DFT results

Task: estimate the r²SCAN with half a core hole result for an O atom (neighbours Ga at 1.79 Å (which has 4 O), In at 2.09 Å (6 O); 3.47 Å from the defect) at an O vacancy (charge +2; the missing O was bonded to 1 In, 1 Ga and 1 Zn; nearest metals In at 2.8 Å, Zn at 2.9 Å, Ga at 3.1 Å, In at 3.3 Å and Ga at 3.5 Å) in amorphous In-Ga-Zn oxide (In:Ga:Zn = 2:3:1) (remark: such values missed their lab check; a learned potential made the glass; includes a lasting rearrangement of the glass).
Answer: O K-edge NEXAFS onset shift referenced to the same atom without the defect 0.07 eV and defect-induced shift of the same atom's O K-edge absorption centroid 0.18 eV

Q: What does r²SCAN+rVV10 with HSE06 band edges + a hydrogenic model with r²SCAN's band mass give for Sb on the Pb site (Sb_Pb) in rock-salt lead selenide (growth conditions chosen to minimise the dopant's formation energy, chemical potentials of 0 eV (Sb) and -0.85 eV (Pb) referenced to the elements) (remark: not checked against measurements)?
A: The formation energy (charge 0, Fermi level at VBM) is 0.62 eV.

Q: What does harmonic transition-state theory on rev-vdW-DF2 give for the surface reaction Si2Cl6* → SiCl2SiCl3* + Cl* over Si-terminated NbSi2(10-12) with a preadsorbed Cl density of 7.8 per nm² (1.53 nm² surface supercell) (remark: this method missed its lab check on clean surfaces' barriers; the surface itself rearranges; the layer rearranges into a lower form than its reference; counts from the reactant's rearranged layer; only an estimate, as no saddle converged; may be too fast, as any rise to the separated fragments isn't counted)?
A: The log10 k_fwd (s⁻¹) at 200 °C is -12.0, the log10 k_fwd (s⁻¹) at 300 °C is -7.9 and the log10 k_fwd (s⁻¹) at 400 °C is -5.0.

Q: What does r²SCAN+rVV10 give for the band of the rock of CH2 bonded to two C (mixed with the skeletal bend at CH2 bonded to two C; the lower in wavenumber of 2 such; one mode per cell) at the reacting site after the step O-H* + SiMe3(NC4H8) → O-SiMe2(NC4H8)* + CH4 on amorphous SiO2 with 4.1 OH/nm² (1.5 nm² supercell) (remark: such values missed their lab check in r2SCAN+rVV10; one small patch, and a learned potential made the glass; the product may have lower forms)?
A: The band position (harmonic approximation) is 577 cm⁻¹ and the ω_harm (D in place of H) is 473 cm⁻¹.

Task: estimate the ωB97M-V//ωB97X-D3(BJ) result for the dissociative (e,2e) ionization of gas-phase Co(CF3)(CO)4 to CO⁺ and neutral Co(CF3)(CO)3 (remark: not checked against measurements; a ground state's spin is unsure).
Answer: thermochemical onset at 0 K 15.41 eV

Task: estimate the rev-vdW-DF2 result for the reaction SiH2I2* → SiH2I* + I* on Si-terminated tetragonal MoSi2(112) precovered with 14.5 F per nm² (1.24 nm² cell) (remark: this method missed its lab check on clean surfaces' barriers; the surface itself rearranges; the layer rearranges into a higher form than its reference, and a lower one may exist; the layer has a lower arrangement that the search missed; may include a further rebuilding of the surface; only an estimate, as no saddle converged).
Answer: reverse activation barrier from the separately adsorbed products 4.40 eV

Task: estimate the DD-r²SCAN result for a S-on-Zn antisite (S_Zn) in zinc-blende ZnS in F-43m (N↑ − N↓ equivalent to 0 μB at q = +2 and 1 μB at q = +1) (remark: the spin is unsure).
Answer: mass-weighted atomic displacement between the relaxed +2 and +1 charge states 5.76 amu^½ Å and maximum ionic displacement between the +2 and +1 charge states 0.43 Å

Q: What does r²SCAN give for an In atom (bonded to 6 O; 3.88 Å from the defect) at interstitial H (charge -1; as H on metal; nearest metals Ga at 1.5 Å, In at 2.0 Å, In at 2.8 Å, Ga at 3.1 Å and In at 3.5 Å) in amorphous In-Ga oxide (In:Ga = 1:1) (remark: not checked against measurements; a learned potential made the glass; usually not the lowest form at this charge; without the cell's charged background, about 0.2 eV higher per unit of positive charge; with the core hole its sign may differ)?
A: The ΔEB(In 1s, initial state) with respect to the pristine-film In average is -0.03 eV and the change in the atom's initial-state In 1s binding energy on introducing the defect is 0.00 eV.

Task: estimate the DD-r²SCAN result for the Ca-La pair (Ca_Al–La_Al) in α-alumina in R-3c (charge-state-specific ground-state geometry) (remark: the supercell may bias an open shell's anisotropy; not checked against measurements).
Answer: biaxial strain coefficient of the formation energy, (001) plane, tensile strain positive, charge state q = 0 -1002 meV/%, strain derivative of the defect formation energy for uniaxial stress along [100] (tensile strain positive), charge state 0, minimum over defect orientations -410 meV/% and highest slope of formation energy vs. tensile strain among defect orientations, uniaxial stress along [100], charge 0 -320 meV/%

Task: estimate the rev-vdW-DF2 result for adsorbed Al(C2H5)(acac) on NiAl(100) with Al termination (acac: acetylacetonate).
Answer: net atoms-in-molecules (AIM) charge of the adsorbate -2.39 e, work function change upon adsorption at one adsorbate per 1.49 nm² -0.26 eV and wavenumber of the stiffest harmonic adsorbate mode 3030 cm⁻¹

Task: estimate the r²SCAN+rVV10 result for an O atom (bonded to C and Hf; accepting an H bond from N; one of 4 alike) of intact adsorbed Hf(OMe)4 on β-Si3N4(0001) with 6.0 F and 6.0 NH per nm² (adsorption density 0.67 nm⁻²) (remark: at best metastable, as a reacted form is lower).
Answer: O-C bond distance 1.41 Å, O-Hf bond distance 1.97 Å, H···acceptor distance of the hydrogen bond accepted from N 2.01 Å and vertical offset Δz from the highest non-H atom of the pre-adsorption surface 1.5 Å

Task: estimate the ωB97M-V/SMD//B3LYP-D4 with no outer waters result for the aqueous conversion of [Bi(H2PO4)2(H2O)4]⁺ (distorted pentagonal pyramidal, singlet, ligand bound by 2 phosphoryl O, protonated at phosphoryl O ×4) to [Bi(H2PO4)2(H2O)5]⁺ (pentagonal bipyramidal, singlet, ligand bound by 2 phosphoryl O, protonated at phosphoryl O ×4) (balanced by liquid water; ligand, in any protonation state: phosphate) (remark: not checked against measurements).
Answer: standard Gibbs energy change at 25 °C 13.9 kJ/mol

Task: estimate the B3LYP-D4/C-PCM result for the first transition state in the aqueous cleavage of the Si-C bond of Si(OSiH3)2(OH)-CH3 (a cluster model of a low-k organosilicate) by two HF (3 further explicit waters, etchant at 1 mol/L, its parts already together, associative path; at this point: Si-F forms and H transfer).
Answer: interatomic distance r(Si-C) for the bond to the departing group 1.856 Å, magnitude of the unstable-mode frequency 139 cm⁻¹, Si···F distance for the bond being formed 2.111 Å and angle between the forming bond and the leaving-group bond 83 degrees

Task: estimate the DD-r²SCAN result for Sb on La's site in hexagonal La2O3 in P-3m1 (net spin 0 μB at charge 0 and 1 μB at charge -1) (remark: one charge is never the lowest (negative U); from an extrapolated curve; such barriers missed their lab check, and real ones can be far lower).
Answer: classical activation energy for electron capture at charge 0, from the CC diagram 0.19 eV and Marcus barrier for conduction-band electron capture by the 0 charge state 0.14 eV

Task: estimate the r²SCAN on HSE06 geometries result for S on the Si site (S_Si) in 4H-silicon carbide in P63mc (4H polytype, charge -1, spin 1/2, on the quasi-cubic site of Si, about Cs symmetry, nucleus: C with 4 Si at 1.88 to 1.89 Å, 2.96 Å from the atom with the most spin, mean of 2 alike).
Answer: N↑ − N↓ in the atom's Voronoi cell 0.011 electrons

Task: estimate the r²SCAN+rVV10 result for the band of the bend of OH bonded to Hf (one mode per cell) at the reacting site before the step O-H* + InMe3 → O-InMe2* + CH4 on hydroxylated m-HfO2(-111) with 2.3 terminal and 2.3 bridging OH groups per nm² (1.3 nm² supercell) (remark: such values missed their lab check in r2SCAN+rVV10).
Answer: band position (harmonic approximation) 689 cm⁻¹

Q: What does GGA-PBEsol give for MgO:Be (rock salt, 6 Be_Mg in 16 f.u.) (1 SQS cell, unstressed, sp. gr. P1, apc ≤ bpc ≤ cpc, monodomain, 0 K, const. strain) (remark: the same calculation in r2SCAN+rVV10 missed its lab check; the rock-salt cell is probably only metastable; the rock-salt cell is far from its ideal form; r2SCAN+rVV10 misses the rise in permittivity seen in real (Be,Mg)O films)?
A: The lowest eigenvalue of ε(0) is 6.53, the intermediate principal component of the diagonalized static dielectric tensor is 7.91 and the largest eigenvalue of the static dielectric tensor is 16.5.

Q: What does r²SCAN+rVV10 on rev-vdW-DF2 geometries give for an ordered monolayer of the carboxylic acid C8H8O2 (R-COOH → RCOO* + ½ H2, R = benzyl) on bare Pt(111) surface (2-molecule cell, 4.28 molecules/nm²) (remark: this kind of calculation missed its lab check; such changes were mostly too negative)?
A: The change in work function after coating (Δφ) is -1.73 eV.

Q: What does r²SCAN+rVV10 give for Pca2₁ Hf0.5Zr0.5O2 with 3.12% Ba on cation sites, compensated by vacancies on 1.56% of O sites ((111) epitaxial film, biaxial strain of -3%, alloy modelled by one Zr16Hf15BaO63 SQS, spatially uniform switching by oxygen transit through the metal planes, via Pbcm) (remark: not checked against measurements)?
A: The energy barrier to polarisation reversal, ΔEb is 110.4 meV per formula unit, the ΔE between final and initial polarization states, E_final − E_initial, with dopants kept on their original sites is -8.8 meV per formula unit, the spontaneous polarization Ps (half the switched charge along c) is 60.4 μC/cm² and the Ps along the film normal is 36.4 μC/cm².

Task: estimate the r²SCAN result for Si3Ge (space group P-4m2) in which N replaces 3.12% of the Ge atoms (3.8×10²⁰ cm⁻³) (ordered alloy, neutral dopant supercell, cell not relaxed after doping (undoped r2SCAN lattice), m site, no spin-orbit) (remark: not checked against measurements; another form is close in energy, and other methods may prefer it; one dopant per cell can't show mixed charge states).
Answer: host-band free-carrier count per dopant 0.00

Q: What does r²SCAN give for an O atom (bonded to 2 In and 2 Zn; 3.55 Å from the defect) at interstitial H (charge -1; as a hydroxyl; nearest metals In at 2.7 Å, Zn at 2.7 Å, Ga at 2.8 Å, Zn at 2.8 Å and Zn at 3.3 Å) in amorphous oxide with a metal composition of In:Ga:Zn = 5:1:6 (remark: not checked against measurements; a learned potential made the glass; it may ionize in a larger cell; metals trap two of the electrons, and in HSE06 such forms are almost never as stable as charge +1; without the cell's charged background, about 0.2 eV higher per unit of positive charge; with the core hole its sign may differ)?
A: The ΔEB(O 1s, initial state) with respect to the pristine-film O average is -0.52 eV and the change in the atom's initial-state O 1s binding energy on introducing the defect is -0.51 eV.

Task: estimate the r²SCAN+rVV10 result for interstitial B at the coincidence interface of Si-terminated CoSi2(111) with two sheets of graphene (most stable site, one solute atom per 1.10 nm², matched at 3:7 surface cells, rotated by 10.9°, graphene strained by 0.1% and 0.1%) (remark: an idealized interface, with no sites tried inside the graphene).
Answer: d_min(B-Si) at the B solute 2.17 Å and Bader charge of the B solute -1.54 e

Task: estimate the RPBE result for Mn-for-Cu substitution at the coincidence-site-lattice interface of θ-CuAl2(001) (Al-terminated) and TaN(0001) (WC-type, N-terminated) (interfacial solute density of one atom per 1.08 nm², 3:15 surface cells in coincidence at 15°, TaN side strained by 0.1% and -3.7%) (remark: the same calculation in r2SCAN missed its lab check; an idealized interface, with no sites tried inside the TaN; the fracture surfaces are metastable; the conductor would break within itself first).
Answer: Rice-Wang change in work of separation per solute atom, solute on the CuAl2 fracture surface (negative if embrittling) -0.05 eV

Q: What does optB88-vdW//rev-vdW-DF2 give for the Langmuir–Hinshelwood step CH3CH2OH* + O* → CH3CH2O* + OH* on the (110) surface of Mo precovered with 10.7 O per nm² (1.12 nm² surface supercell) (remark: not checked against measurements; the layer has a lower arrangement that the search missed)?
A: The ΔE_rxn (species adsorbed separately) is -0.69 eV.